When AgInSn (space group F$\bar{4}$3m) is calculated with PET-OMAD-S (machine-learned potential), the lowest optical phonon frequency at Γ (imaginary shown as negative) is 69.89 cm^-1.